[r2SCAN+rVV10] one Ti atom on free-standing pristine monolayer 1T-PtSe2 (remark: not checked against measurements; may not be converged; a trap on the path costs more to leave): out-of-plane migration barrier through the layer from the landing site = 0.14 eV
[HSE] tetragonal P42/nmc HfO2 with Gd substituting 12.5% of the cation sites and charge-compensating vacancies on 3.12% of the O sites, stress-free, one quasi-random Hf28Gd4O62 cell (remark: not checked against measurements; the tetragonal cell is distorted, and is tetragonal only on average; 4f levels left out): calculated band-gap energy (counting any defect levels) = 5.9 eV
[PBE0-D3(BJ) on r2SCAN+rVV10 geometries] amorphous Si40O40N18C10H14 cell representing SiOCN with 11 at.% H, reaction Si-O + NH3 → Si-NH2 + H-O of one molecule with one Si-O bond, at one 1.63 Å bond picked as typical, with the attacked Si bonded to 1 O, 2 N and 1 C, and the leaving O to 2 Si at an angle of 114° to the bond (remark: barely checked against measurements; the glass is a bond-switching model; probably about 0.2 eV too low, to judge by coupled cluster on molecules): reaction barrier measured from the free molecule and the empty glass = 2.14 eV, E_act with respect to the molecule's most favorable state next to the bond = 2.88 eV
[ωB97M-V//ωB97X-D3(BJ)] gas-phase ion-pair formation e⁻ + SiH2(NsBu2) → SiH2⁻ + NsBu2⁺ (rearranged) + e⁻ (remark: not checked against measurements): thermochemical threshold at 0 K = 6.29 eV